Within PBE, the (11-20) face of CuPt-type Ga2AsSb (t_film = 4.2 Å) is found to have an EA of 3.83 eV.

CrNbC2 [R-3m, rhombohedral] was studied in r2SCAN+rVV10, where its average DOS within approximately ±0.4 eV of the Fermi level equals 0.381 states/eV per atom, its spin polarisation of the electronic states near the Fermi level equals 27.38 % and its largest local magnetic moment (spin contribution) equals 2.354 μ_B.

Within PBEsol, TaNb4VN6 [Amm2] is found to have an average DOS within approximately ±0.4 eV of the Fermi level of 0.243 states/eV per atom and a ΔH_mix relative to TaNb5N6 (P-62m) and TaV5N6 (P-62m) of 17.38 meV per atom.

Within revPBE, Al4AsPSb2 [Cm, monoclinic] is found to have a hole conductivity effective mass (directional harmonic mean) of 0.222 mₑ.

Within PBEsol, the neutral silicon vacancy in L21 Ni2MnSi (32-atom simulation cell) is found to have an average DOS within approximately ±0.4 eV of the Fermi level of 0.689 states/eV per atom, a spin polarisation of the electronic states near the Fermi level of -23.70 % and a largest local magnetic moment (spin contribution) of 3.277 μ_B.

The (11-20) face of Na3Li3Sb2 [P3m1, trigonal] (t_film = 5.1 Å) was studied in PBE, where its theoretical VBM–CBM gap equals 0.43 eV.

Within PBE, the (10-10) face of NaSrP [P-62m, hexagonal] (t_film = 13.3 Å) is found to have a specific surface energy of 0.67 J/m².

Manganese substituting for copper in cuprite Cu2O (1/16 substitution) was studied in PBE+U (remark: doubtful: the moment doesn't fit the electron count, so bands are partly filled on this k-mesh), where its theoretical largest E_g near the Fermi energy equals 0.495 eV and its theoretical energy gap between occupied and unoccupied states equals 0.000 eV. When undoped Cu2O (Pn-3m) is measured, the band gap is 2.2 eV (direct).

SnGe3F8 [C2, monoclinic] was studied in PBEsol, where its E_f equals -2.13 eV atom⁻¹.

Within PET-OMat-S (machine-learned potential), the (10-10) face of FePd [P63/mmc, hexagonal] (t_film = 6.9 Å) is found to have a specific surface energy of 1.55 J/m².

Antimony substituting for tin (site 3 of 4) in SnSi2 [Cm, monoclinic] (1/12 substitution) was studied in PBEsol, where its length of lattice vector a equals 15.09 Å, its b-axis length equals 4.135 Å, its c equals 9.724 Å, its average nearest-neighbor distance at the 4-coordinate dopant site equals 2.661 Å and its ΔV/V (per-atom volumes) equals -0.028 %.

Within r²SCAN, YTi2Si2 [P-3m1, trigonal] is found to have a net magnetization of 0.45 μB/atom.